DFT (r2SCAN) predicts that orthorhombic CdHgZn3Se5 (space group Imm2) (+3% (001) biaxial strain) has a maximum distance from Cd to its first-shell neighbors of 2.651 Å and a strain along the (001) plane normal of -3.965 %.
mBEEF gives tetragonal Nb5Mn4Ru (space group P4/mmm) (remark: doubtful: it includes the strain energy of another functional's geometry) an E_f of -0.1 eV atom⁻¹.